Cu3WO6 (Ia-3, #206)
functional: r2SCAN+U
total magnetic moment per atom: 0.00 μB per atom